4H-silicon carbide, substitutional magnesium impurity at the carbon site (MgC), 4H phase, k site of the C sublattice, net charge +4, off-center relaxation of Mg to a vacancy–interstitial-type geometry, N$_{def}$ = 1 x 10^20 cm^-3, no phonon scattering by free electrons or holes, RTA solution at T = 300 K / HSE06 (partly with r²SCAN force constants) + T-matrix and Boltzmann transport (remark: the same calculation in r2SCAN missed its lab check on dopants that give free carriers; the defect's scattering is probably a little low; from a small supercell, whose images affect the defect strongly; rough, as an atom is too loosely held to be harmonic) / frequency up to which the spectral thermal conductivity integrates to 50% of κ$_{lat}$: 3.7 THz / Λ$_{ph}$ at 50% cumulative κ$_{ph}$: 510 nm